First-principles data

DFT (r2SCAN) gives F on P's site in Ga3AlP4 (P-43m) (an ordered alloy) a nearest-neighbour F–Al distance, charge state +2 of 1.76 Å, an off-centre displacement of the F atom at charge +2 of 0.53 Å, a nearest-neighbour F–Al distance, charge state 0 of 1.80 Å, an off-centre displacement of the F atom at charge 0 of 1.14 Å, a nearest-neighbour F–Al distance, charge state -2 of 1.71 Å and an off-centre displacement of the F atom at charge -2 of 1.22 Å.